DFT results

formula & space group & system & functional & computed VBM–CBM gap [eV] \\
\hline
triclinic NbPtS2TeSe & P1 & P1 ordering, 80% unlike pairs & HSE06+D3(BJ) & 0.00 \\
monoclinic C10H8N2S2 & P21/c & under 0.5 GPa & HSE06+D3 & 3.69 \\